DFT results

With r²SCAN+rVV10, we obtain for the reaction O-[C4H12NSi]* + Hf(NMe2)4 → O-Hf(NMe2)3* + [C4H12NSi]NMe2 (Hf(NMe2)4 = tetrakis(dimethylamido)hafnium) at a full inhibitor layer of bis(dimethylamino)dimethylsilane (bound by SiMe2(NMe2)2 + H* → SiC4H12N* + C2H7N; 1.8 per nm²), less one molecule per cell, on a-Al$_{2}$O$_{3}$ with a surface OH coverage of 7.2 per nm² (slab cell with a surface area of 1.11 nm²) (remark: not checked against measurements; from a constrained structure, not a true saddle; one patch of a glass that a learned potential made; the slab has a lower form) a ΔE$_{TS}$ (vs. separated reactants) of 0.04 eV.
With HSE06 on r²SCAN+rVV10 geometries, we obtain for polar orthorhombic (Pca21) ZrO2 with Al on 3.12% of the cation sites, Gd on 3.12% of the cation sites and compensating vacancies on 1.56% of the O sites (stress-free, one quasi-random Zr30AlGdO63 cell, uniform polarization reversal with oxygen crossing the cation planes, through Pbcm) (remark: 4f levels left out) a computed bandgap (at the transition state) of 5.00 eV.